Task: estimate the r2SCAN result for a (100) film of NiCaPN (about 7 Å thick (on the ordered crystal's own axes), with Ba for the outermost Ca).
Answer: vacuum work function 2.2 eV

Q: What does PBEsol give for monoclinic Cu2Au8Mn (C2/m)?
A: The V/N is 16 Å³ per atom.